formula & symmetry & system & method & result \\
\hline
A15 Nb$_{3}$Te & - & Li substitutional on Nb (Li$_{Nb}$), x_Li = 16.7% & MVS & DOS near E$_{F}$ (about ±0.4 eV) 0.606 states/eV per atom \\
CoNi5Ge2 & Pbam & Si substituting for Ge, 1 in 8 & DFT (PBEsol) & DOS near E$_{F}$ (about ±0.4 eV) 0.839 states/eV per atom; spin polarization P close to the Fermi level -23.19 %; net μ$_{spin}$ per cell 4.519 μB; largest local spin magnetic moment μ$_{spin}$ 0.579 μB \\
1T-PtSe2 & P-3m1 & - & rSCAN & DOS near E$_{F}$ (about ±0.4 eV) 0.210 states/eV per atom \\
HfTiSe$_{2}$Te$_{2}$ & #164 & - & DFT (LDA) & DOS near E$_{F}$ (about ±0.4 eV) 0.519 states/eV per atom \\
Ca$_{2}$Cu$_{4}$Zn$_{3}$Al & #115 & Pb substitutional on Al (Pb$_{Al}$), 1/4 substitution & DFT (r2SCAN) & DOS near E$_{F}$ (about ±0.4 eV) 0.429 states/eV per atom \\
La$_{3}$Ni$_{8}$Au & #8 & - & r2SCAN+SOC & DOS near E$_{F}$ (about ±0.4 eV) 0.625 states/eV per atom \\
Pt$_{2}$S$_{3}$ (platinum sesquisulfide) & #166 & - & HISS & DOS near E$_{F}$ (about ±0.4 eV) 0.172 states/eV per atom \\
Sr$_{3}$Nb$_{2}$O$_{7}$ & #139 & neutral missing Nb atom (v$_{Nb}$), 24-atom supercell & DFT (PBEsol) & DOS near E$_{F}$ (about ±0.4 eV) 0.406 states/eV per atom \\
Ca$_{3}$Cu$_{2}$Mn$_{2}$Sb$_{4}$ & #164 & neutral missing Sb atom (v$_{Sb}$) (3-fold site), 33-atom supercell & DFT (PBEsol) & DOS near E$_{F}$ (about ±0.4 eV) 0.397 states/eV per atom; net μ$_{spin}$ per cell 0.070 μB; largest local spin magnetic moment μ$_{spin}$ 3.776 μB; spin polarization P close to the Fermi level -0.49 % \\
Pd$_{3}$CuGa$_{2}$ & #15 & Au substitutional on Cu (Au$_{Cu}$), 1/4 substitution & BEEF-vdW & DOS near E$_{F}$ (about ±0.4 eV) 0.260 states/eV per atom \\
Hf$_{2}$Zr$_{2}$Co$_{2}$In$_{5}$ & #10 & - & HSE12 & DOS near E$_{F}$ (about ±0.4 eV) 0.317 states/eV per atom \\
CuTeSe & #198 & - & DFT (r2SCAN) & DOS near E$_{F}$ (about ±0.4 eV) 0.617 states/eV per atom \\